Computed values

compound  symmetry  system  theory  mean outward shift of the defect site's first shell of neighbours [Å]  largest shift of a host atom [Å]
ZrTiSi4  Amm2  neutral Si vacancy (site 4 of 4), 30-atom cell  r²SCAN  -0.008  0.061
Hf2ZrCN2  P3m1  neutral Zr vacancy, 24-atom cell  PBEsol  0.083  0.107
HfNbCN  P4/mmm  neutral N vacancy, 32-atom cell  PBE  0.035  0.051
PbSiGe2  Pmn21  neutral antisite Pb on the Si sublattice, 32-atom cell  r²SCAN  0.238  0.258
B2 MnZn  -  neutral Mn vacancy, 32-atom cell  PBE  -0.166  0.166
InGaAl2N4  Cm  neutral Ga vacancy (site 1 of 2), 32-atom cell  PBE  0.263  0.327
MgPb3Se4  R-3m  neutral Mg vacancy, 32-atom cell  r²SCAN  0.136  0.152
Ca2MgCdN2I2  Cmm2  neutral Mg-on-Cd antisite, 32-atom cell  PBEsol  -0.174  0.174
Ta3NbC4  P4/mmm  neutral C vacancy (next to 6 Ta), 32-atom cell  PBE  0.039  0.045
Ge7Si3  Cm  neutral Ge vacancy (site 6 of 7), 30-atom cell  PBEsol  -0.412  0.439
SiGe3O8  C2  neutral O vacancy (site 3 of 4), 24-atom cell  r²SCAN  -0.282  0.394
In4Se3S  P3m1  neutral S vacancy, 32-atom cell  PBE+D3(BJ)  -0.249  0.250
Al5P2As2Sb  Imm2  neutral P vacancy (site 2 of 2), 30-atom cell  r²SCAN  -0.150  0.223
WTiC2  R-3m  neutral antisite W on the Ti sublattice, 28-atom cell  PBE  0.005  0.035
layered perovskite K2NiF4  -  neutral F vacancy (2-fold site), 28-atom cell  PBE  -0.093  0.310
HfTiZr2O8  I-42m  neutral Ti-on-Zr antisite, 48-atom cell  r²SCAN  -0.169  0.173
Be12Ti  I4/mmm  neutral Be vacancy (14-fold site), 52-atom cell  r²SCAN  0.019  0.095
Sb2AsS2  C2/m  neutral Sb vacancy (5-fold site), 30-atom cell  PBE+D3(BJ)  0.093  0.326
rhombohedral perovskite LaAlO3  -  neutral antisite Al on the La sublattice, 40-atom cell  PBEsol  -0.071  0.456
Ge5Si7  R3  neutral Ge vacancy (site 2 of 5), 24-atom cell  PBEsol  -0.400  0.433
CaPbMo2O8  I-4  neutral O vacancy (site 2 of 2), 24-atom cell  r²SCAN  0.023  0.277
TiNbCN  P-1  neutral Ti vacancy, 32-atom cell  r²SCAN  0.083  0.165
RhIrO4  Cmmm  neutral Ir vacancy, 24-atom cell  PBEsol  0.095  0.128
SnSiC2  P3m1  neutral C vacancy (site 4 of 6), 36-atom cell  PBEsol  -0.109  0.146
Ag6AlSn  Pmm2  neutral Sn vacancy, 32-atom cell  PBE  -0.052  0.084
HfZrN2  P4/mmm  neutral N vacancy (next to 2 Hf and 4 Zr), 32-atom cell  PBEsol  0.030  0.062
AlBSb2  R3m  neutral antisite Al on the B sublattice, 28-atom cell  r²SCAN  0.270  0.296
β-WSi2  -  neutral W vacancy, 27-atom cell  r²SCAN  -0.056  0.119
Rh5Ga2As  Pbam  neutral antisite Rh on the Ga sublattice, 32-atom cell  PBEsol  0.011  0.114
Ge5Si2C  P3m1  neutral C vacancy, 32-atom cell  PBEsol  -0.208  1.421
W2Se3Te  P-3m1  neutral Te vacancy, 36-atom cell  rVV10  -0.162  0.183
Hf3CN2  P-3m1  neutral Hf vacancy (next to 3 C and 3 N), 24-atom cell  PBE  0.095  0.123